Simulation summary

Task: estimate the r2SCAN+rVV10 with HSE06 band edges result for Li on As's site in monoclinic As2Se3 (P21/c) (on the 4e site with 3 Se neighbours at a mean 2.42 Å, with the pure elements as reservoirs) (remark: not checked against measurements).
Answer: formation energy for E_F in the middle of the band gap -0.72 eV and most stable charge state with the Fermi level at midgap 0.00 e